Calculated properties

[r2SCAN] a-InGaZnO₄ (low density, 4.75 g/cc), In atom (neighbours O at 2.07, 2.13, 2.13, 2.17 and 2.17 Å; nearest metal Ga at 2.98 Å; 4.66 Å from the defect) at an O vacancy holding one H (charge 0; as H on metal; the missing O was bonded to 2 Ga and 1 Zn; nearest metals Zn at 1.7 Å, Ga at 1.7 Å, Ga at 2.7 Å, Ga at 3.6 Å and In at 3.8 Å) (remark: a learned potential made the glass; it may ionize in a larger cell; this form is never the stable one in HSE06): local s spin magnetization inside the PAW sphere = 0.004 electrons, p-orbital spin population in the atom's PAW sphere = -0.001 electrons, d spin density integrated over the atom's PAW sphere = 0.000 electrons